At the RPBE on r²SCAN geometries level, one impact of a neutral 25 eV Ar atom on free monolayer of h-BN (incident along the normal, aimed at a point 0.1 Å from the middle of the widest gap between the top atoms, on a line that passes 1.35 Å from N at the top and 1.38 Å from B at the top, slab at 0 K, at the moment of the greatest force on the projectile) (remark: not checked against measurements; one trajectory, not a mean) shows a potential energy with respect to the substrate at rest and the projectile at infinite separation of 13.32 eV. At the r²SCAN+rVV10 on r²SCAN geometries level, one impact of a neutral 25 eV Cl atom on clean Si(100)-p(2×2) with buckled dimers (incident along the normal, on a line that passes 1.79 Å from Si at the top and 0.84 Å from Si 1.4 Å below the top, slab at 0 K, at the moment of the greatest force on the projectile) (remark: not checked against measurements; one trajectory, not a mean) shows a potential energy with respect to the substrate at rest and the projectile at infinite separation of 5.18 eV. At the r²SCAN+rVV10 on r²SCAN geometries level, one impact of a neutral 25 eV Xe atom on rearranged form of amorphous SiO2 with F (incident along the normal, on a line that passes 0.56 Å from F 1.4 Å below the top and 0.92 Å from Si 2.3 Å below the top, slab at 0 K, at the moment of the greatest force on the projectile) (remark: not checked against measurements; one trajectory, not a mean; a learned potential made the glass) shows a potential energy with respect to the substrate at rest and the projectile at infinite separation of 4.30 eV.